Computed values

RbNbO(P₂O₇) (#14) was studied in r²SCAN, where its electronic permittivity equals 2.73, its lowest optical vibration at Γ equals 27 cm⁻¹ and its highest vibration at Γ, with the longitudinal shift equals 1316 cm⁻¹. Within HSE06, Na₃HfTaSi₃O₁₂ (#9) is found to have an electronic permittivity of 2.81, a lowest optical vibration at Γ of 59 cm⁻¹ and a highest vibration at Γ, with the longitudinal shift of 1144 cm⁻¹. Within r²SCAN, cubic boron nitride is found to have an electronic permittivity of 4.45, a lowest optical vibration at Γ of 1044 cm⁻¹ and a highest vibration at Γ, with the longitudinal shift of 1302 cm⁻¹. In experiments on it, the electronic permittivity is 4.5 (zincblende). monoclinic zirconium dioxide (#14) was studied in r²SCANh, where its electronic permittivity equals 4.61, its lowest optical vibration at Γ equals 102 cm⁻¹ and its highest vibration at Γ, with the longitudinal shift equals 818 cm⁻¹. Experiment gives ZrO2 (phase not stated) an electronic permittivity of 4.8 (from refractive index squared). Within HSE06, on the structure from r²SCAN+U, AlVO₃ (#148) is found to have an electronic permittivity of 4.22. Mg4HgS5 (R3m) was studied in r²SCANh, where its electronic permittivity equals 4.31, its lowest optical vibration at Γ equals 28 cm⁻¹ and its highest vibration at Γ, with the longitudinal shift equals 426 cm⁻¹. Within r²SCANh, La₂W₂O₉ (#2) is found to have an electronic permittivity of 4.32, a lowest optical vibration at Γ of 64 cm⁻¹ and a highest vibration at Γ, with the longitudinal shift of 939 cm⁻¹. Within HSEsol, Mg₄ZnSe₅ (#160) is found to have an electronic permittivity of 4.63, a lowest optical vibration at Γ of 33 cm⁻¹ and a highest vibration at Γ, with the longitudinal shift of 348 cm⁻¹. Within r²SCANh, potassium tellurite (#147) is found to have an electronic permittivity of 2.65, a lowest optical vibration at Γ of 73 cm⁻¹ and a highest vibration at Γ, with the longitudinal shift of 790 cm⁻¹. Ag₂BeSiTe₄ (#82) was studied in HSEsol, where its electronic permittivity equals 8.40, its lowest optical vibration at Γ equals 35 cm⁻¹ and its highest vibration at Γ, with the longitudinal shift equals 463 cm⁻¹. Mg₂CdSe₃ (#36) was studied in HSEsol, where its electronic permittivity equals 4.78, its lowest optical vibration at Γ equals 45 cm⁻¹ and its highest vibration at Γ, with the longitudinal shift equals 328 cm⁻¹. Within r²SCANh, Mg₃Sn₂O₇ (#36) is found to have an electronic permittivity of 3.46, a lowest optical vibration at Γ of -88 cm⁻¹ and a highest vibration at Γ, with the longitudinal shift of 760 cm⁻¹.